Calculated properties

HSE06 hybrid DFT gives Ba<sub>2</sub>Bi<sub>2</sub>TiNb<sub>2</sub>O<sub>12</sub> (space group Fmm2, no. 42) an atomic volume of 14.1 Å³/atom.

r2SCAN+U gives ZnMo<sub>2</sub>O<sub>4</sub> (space group Fd-3m, no. 227) an atomic volume of 12.0 Å³/atom.